First-principles data

* Sr₃Ni₂Al₇ (#166): r2SCAN mean Bader basin volume (Sr) 19.0 Å³, mean Bader basin volume (Ni) 25.0 Å³, mean Bader basin volume (Al) 19.6 Å³
* NaLiPu₂Br₈ (#10): r2SCAN+U mean Bader basin volume (Na) 10.0 Å³, mean Bader basin volume (Li) 4.3 Å³, mean Bader basin volume (Pu) 21.7 Å³, mean Bader basin volume (Br) 41.8 Å³
* C₁₄H₁₃CuN₂O₆P (#2): r2SCAN+rVV10 mean Bader basin volume (N) 12.1 Å³, mean Bader basin volume (H) 4.9 Å³, mean Bader basin volume (Cu) 10.3 Å³, mean Bader basin volume (C) 9.5 Å³, mean Bader basin volume (P) 3.4 Å³, mean Bader basin volume (O) 17.3 Å³
* NaInGe (#216): r2SCAN mean Bader basin volume (Na) 9.0 Å³, mean Bader basin volume (In) 30.4 Å³, mean Bader basin volume (Ge) 32.6 Å³
* NbVMoFe (#216): r2SCAN mean Bader basin volume (Nb) 14.7 Å³, mean Bader basin volume (V) 11.2 Å³, mean Bader basin volume (Mo) 18.5 Å³, mean Bader basin volume (Fe) 14.5 Å³
* Sc₃IrC₄ (#71): r2SCAN mean Bader basin volume (Sc) 9.5 Å³, mean Bader basin volume (Ir) 17.3 Å³, mean Bader basin volume (C) 11.8 Å³
* ZrAgZn17 (R3m): r2SCAN mean Bader basin volume (Zr) 16.6 Å³, mean Bader basin volume (Ag) 20.3 Å³, mean Bader basin volume (Zn) 14.6 Å³
* SrPd₄In₆ (#121): r2SCAN mean Bader basin volume (Sr) 19.6 Å³, mean Bader basin volume (Pd) 21.6 Å³, mean Bader basin volume (In) 23.6 Å³
* SrLaNi₂Ge₄ (#38): r2SCAN mean Bader basin volume (Sr) 17.8 Å³, mean Bader basin volume (La) 21.8 Å³, mean Bader basin volume (Ni) 15.1 Å³, mean Bader basin volume (Ge) 21.6 Å³
* Mn₄AsP₃ (#25): r2SCAN mean Bader basin volume (Mn) 10.4 Å³, mean Bader basin volume (As) 20.4 Å³, mean Bader basin volume (P) 19.4 Å³
* Ba₂NiPd₃Sn₄ (#115): r2SCAN mean Bader basin volume (Ba) 26.1 Å³, mean Bader basin volume (Ni) 18.3 Å³, mean Bader basin volume (Pd) 24.0 Å³, mean Bader basin volume (Sn) 24.5 Å³
* CaY₅Au₆ (#65): r2SCAN mean Bader basin volume (Ca) 13.6 Å³, mean Bader basin volume (Y) 15.6 Å³, mean Bader basin volume (Au) 30.9 Å³